## In2Rh [Fm-3m]
PET-OMat-S (machine-learned potential) results
min. optical phonon freq. at Γ (imag. as negative): 135.3 cm^-1

## In2MgPd5 [I4/mmm]
PET-MAD-S 1.6 (machine-learned potential) results
min. optical phonon freq. at Γ (imag. as negative): 52.26 cm^-1

## GeNb2P7Ta2 [P1]
PET-OMat-S (machine-learned potential) results
min. optical phonon freq. at Γ (imag. as negative): 110.6 cm^-1

## FeAl5 [P-62m]
SevenNet-0 (machine-learned potential) results
min. optical phonon freq. at Γ (imag. as negative): 143.8 cm^-1

## TaRuCoCu [Pmmm]
MACE-MPA-0 (machine-learned potential) results
min. optical phonon freq. at Γ (imag. as negative): 111.3 cm^-1

## GdSbO4 [I41/a]
DFT-PBEsol results
min. optical phonon freq. at Γ (imag. as negative): 78.27 cm^-1

## FeGa2IrLa [I-4m2]
MACE-MPA-0 (machine-learned potential) results
remark: doubtful: it relaxed to a cell whose proportions differ from the given one's by over 8%
min. optical phonon freq. at Γ (imag. as negative): 48.90 cm^-1

## Cu2InSn [Pmmn], started as Pmmn
PET-OMat-S (machine-learned potential) results
min. optical phonon freq. at Γ (imag. as negative): 33.56 cm^-1

## CdGeNa2S4 [I-42m]
DFT-PBEsol results
min. optical phonon freq. at Γ (imag. as negative): 58.22 cm^-1

## AgNi3Sn3 [Cm]
MACE-MPA-0 (machine-learned potential) results
min. optical phonon freq. at Γ (imag. as negative): 65.41 cm^-1

## CdH6Rh [R-3]
SevenNet-0 (machine-learned potential) results
remark: doubtful: it relaxed to a cell whose proportions differ from the given one's by over 8%
min. optical phonon freq. at Γ (imag. as negative): -69.07 cm^-1

## Al4CuNi2 [R3m]
EAM (force field) results
remark: doubtful: it relaxed to a cell whose proportions differ from the given one's by over 8%
min. optical phonon freq. at Γ (imag. as negative): 47.78 cm^-1

## MnWZr10 [P-1]
PET-OMat-S (machine-learned potential) results
min. optical phonon freq. at Γ (imag. as negative): 52.35 cm^-1

## AuInMn [I4mm]
DFT-PBEsol results
min. optical phonon freq. at Γ (imag. as negative): 85.31 cm^-1

## nickel(II) oxide [Fm-3m], -0.8% biaxial strain in the (001) plane
DFT-PBEsol results
remark: not the ground state; doubtful
min. optical phonon freq. at Γ (imag. as negative): 313.5 cm^-1

## CdGeLi2Se2Te2 [Fmm2]
SevenNet-0 (machine-learned potential) results
min. optical phonon freq. at Γ (imag. as negative): 23.92 cm^-1

## Ge2Hf2Ti [P4/mbm]
PET-OMat-S (machine-learned potential) results
min. optical phonon freq. at Γ (imag. as negative): 78.61 cm^-1

## Cu2HfSe3 [C2/m]
PET-OMat-S (machine-learned potential) results
min. optical phonon freq. at Γ (imag. as negative): 29.81 cm^-1

## TaRu2Al5 [I4/mmm]
DFT-HSE06 results
min. optical phonon freq. at Γ (imag. as negative): 116.7 cm^-1

## C3NbTa5 [P31m]
DFT-PBEsol results
min. optical phonon freq. at Γ (imag. as negative): 131.0 cm^-1

## Co2Mn2Y [I4/mmm]
MACE-MPA-0 (machine-learned potential) results
remark: not the ground state
min. optical phonon freq. at Γ (imag. as negative): 119.8 cm^-1

## Fe7PdPt4 [P-1]
EAM (force field) results
min. optical phonon freq. at Γ (imag. as negative): 68.13 cm^-1

## Co3PtCu2 [Amm2]
EAM (force field) results
min. optical phonon freq. at Γ (imag. as negative): 126.4 cm^-1

## CoFe3Pd4 [P4/mmm]
SevenNet-l3i5 (machine-learned potential) results
min. optical phonon freq. at Γ (imag. as negative): 61.73 cm^-1